Calculated properties

With rev-vdW-DF2, we obtain for CH3CH2CH2C adsorbed on Al/Cu-terminated θ-CuAl2(101) a closest C(ads)–Al(surf) contact of 1.96 angstrom, a closest C(ads)–Cu(surf) contact of 1.96 angstrom and a length of the longest C-C bond within the adsorbed species of 1.54 angstrom.
Calculations on clean alpha-phase Al2O3(1-102) substrate after CO adsorption (intact molecule, surface coverage 0.82 nm^-2) with r2SCAN+rVV10 yield a shortest bond length between an C atom of the adsorbate and an Al atom of the surface of 2.17 angstrom and a largest change in carbon-oxygen bond length on adsorption of -0.005 angstrom.